Calculated properties

According to PBE, the (112̄0) facet of hexagonal Au1 Ga1 Sc1 (P6₃mc) (film thickness 4.4 Å) has an average distance from each atom to its closest neighbor of 2.789 Å, a vertical distance between the film's topmost and bottommost nuclei of 2.724 Å and a minimum interatomic distance of 2.760 Å.